Al at the Σ5 (310)[001] symmetric tilt grain boundary of Rh (fcc) (1.09 at/nm² of solute) was studied in r²SCAN (remark: this method missed its lab check), where its lowest segregation energy E$_{seg}$,min with respect to the most stable solute site in bulk Rh (negative if bound) equals -0.15 eV.